First-principles data

We ran PBEsol on r²SCAN+rVV10 geometries on the 7-cation-layer α-Al2O3(0001) slab (corundum, R-3c) in vacuum (indexed on a 4.8 × 4.8 × 13.0 Å cell, 2×2 cell, bare, doped with 1 Ga for Al per 78 Å² cell, dopants in the second cation layer) (remark: the same calculation in r2SCAN+rVV10 missed its lab check) and found that its Ga segregation energy relative to the film center, negative when favorable is 0.052 eV per Ga.